Simulation summary

## wurtzite GaAs (P63mc), +3.6% shear strain between [0001] and [1-100]
r2SCAN results
E_onset (α = 10 μm⁻¹): 2.374 eV
R(589 nm): 34.84 %
refractive index at a wavelength of 589 nm: 3.864
Im(ñ) at 589 nm: 0.247
refractive index at a wavelength of 193 nm: 1.365
Im(ñ) at 193 nm: 2.844
observed: unstrained GaAs (F-43m): refractive index = 3.5 (approximate)

## ordered Ga0.8Al0.2P0.4As0.6 (Imm2), +2.4% biaxial strain in the (010) plane
HSE06 results
E_onset (α = 10 μm⁻¹): 2.709 eV
R(589 nm): 30.68 %
refractive index at a wavelength of 589 nm: 3.482
Im(ñ) at 589 nm: 0.037
refractive index at a wavelength of 193 nm: 1.812
Im(ñ) at 193 nm: 2.862

## Hf2NiFeO6 (R3)
r2SCAN results
E_onset (α = 10 μm⁻¹): 4.327 eV

## wurtzite-stannite CdCu2SiS4, at 2.5 GPa
r2SCAN results
E_onset (α = 10 μm⁻¹): 3.096 eV
R(589 nm): 23.34 %
refractive index at a wavelength of 589 nm: 2.866
Im(ñ) at 589 nm: 0.084
refractive index at a wavelength of 193 nm: 2.211
Im(ñ) at 193 nm: 1.581

## ZnPb5S3Te3 (P3m1), on the lattice of Pb5CdS3Te3
r2SCANh results
E_onset (α = 10 μm⁻¹): 1.938 eV
R(589 nm): 46.25 %
refractive index at a wavelength of 589 nm: 5.120
Im(ñ) at 589 nm: 0.806
refractive index at a wavelength of 193 nm: 1.189
Im(ñ) at 193 nm: 1.841

## SbGaO2Se (P4mm), -0.75% biaxial strain in the (001) plane
HSE06 results
E_onset (α = 10 μm⁻¹): 2.911 eV
R(589 nm): 24.22 %
refractive index at a wavelength of 589 nm: 2.938
Im(ñ) at 589 nm: 0.000
refractive index at a wavelength of 193 nm: 2.082
Im(ñ) at 193 nm: 2.008

## GaAlSe2 (P-6m2), -2% biaxial strain in the (0001) plane
HSE06+D3 results
E_onset (α = 10 μm⁻¹): 3.603 eV
R(589 nm): 20.52 %
refractive index at a wavelength of 589 nm: 2.657
Im(ñ) at 589 nm: 0.000
refractive index at a wavelength of 193 nm: 2.511
Im(ñ) at 193 nm: 2.225

## SiBr4 (I-43m)
M06-2X results
E_onset (α = 10 μm⁻¹): 8.829 eV
R(589 nm): 4.961 %
refractive index at a wavelength of 589 nm: 1.573
Im(ñ) at 589 nm: 0.000
refractive index at a wavelength of 193 nm: 1.722
Im(ñ) at 193 nm: 0.000

## WScN3 (Pmc21)
SG4 results
E_onset (α = 10 μm⁻¹): 2.304 eV
R(589 nm): 37.66 %
refractive index at a wavelength of 589 nm: 4.165
Im(ñ) at 589 nm: 0.213
refractive index at a wavelength of 193 nm: 1.887
Im(ñ) at 193 nm: 2.146

## SnCdZn5O8 (Immm)
r2SCAN results
E_onset (α = 10 μm⁻¹): 3.413 eV
R(589 nm): 14.17 %
refractive index at a wavelength of 589 nm: 2.207
Im(ñ) at 589 nm: 0.006
refractive index at a wavelength of 193 nm: 2.105
Im(ñ) at 193 nm: 0.738

## Ni2In-type SrF2, at 6 GPa
HSE06 results
E_onset (α = 10 μm⁻¹): 9.841 eV
R(589 nm): 4.299 %
refractive index at a wavelength of 589 nm: 1.523
Im(ñ) at 589 nm: 0.000
refractive index at a wavelength of 193 nm: 1.600
Im(ñ) at 193 nm: 0.000
observed: SrF2 (Fm-3m) at ambient pressure: refractive index = 1.459 (at 300 nm)

## CdI3 (C2), +0.8% biaxial strain in the (100) plane
DD-r2SCANH results
E_onset (α = 10 μm⁻¹): 3.787 eV
R(589 nm): 13.10 %
refractive index at a wavelength of 589 nm: 2.134
Im(ñ) at 589 nm: 0.000
refractive index at a wavelength of 193 nm: 1.800
Im(ñ) at 193 nm: 0.847